Calculated properties

GaF3(01-12) at its sixfold site, vacancy left by removing a top Ga atom (originally bonded to 6 F) and 3 F, 2.01 nm² cell | r²SCAN+rVV10 (remark: not checked against measurements) | change in energy once the other metal atoms can change sites: -0.97 eV
fluorinated β-Ga2O3 (010) surface with an F coverage of 11.6 nm⁻², vacancy left by removing a top Ga atom (originally bonded to 3 F and 2 O) and 3 F, surface area of 1.37 nm² per cell | RPBE//r²SCAN+rVV10 (remark: not checked against measurements; the surface is metastable, as it has a lower form) | change in energy once the other metal atoms can change sites: -0.64 eV